Calculations on orthorhombic Er2Ni3Si5 (Ibam) with r²SCAN (remark: 4f moments left out) yield a magnetic moment of 0.0 μB/atom.
Calculations on trigonal SrZn4Te5 (P3m1) with r2SCAN+rVV10 yield an enthalpy of formation of -0.7 eV/atom.